Calculated properties

Formula, Space group, Method, Result
tetragonal Sc2PdIn8 intermetallic, P4/mmm, r2SCAN, nearest neighbours (Pd–In) 2.76 Å; nearest neighbours (In–In) 3.09 Å; nearest neighbours (Sc–In) 3.15 Å
triclinic C7H4FeN3O2S2, P-1, r2SCAN+rVV10, elastic constant (C24) -0.3 GPa; elastic constant (C25) -1.5 GPa; elastic constant (C26) 5.1 GPa; elastic constant (C34) 1.3 GPa; elastic constant (C35) -4.4 GPa; elastic constant (C36) -0.7 GPa